PbV<sub>3</sub>C in Pm-3m, No. 221
functional: PBE
net spin moment: 0.00 μB per atom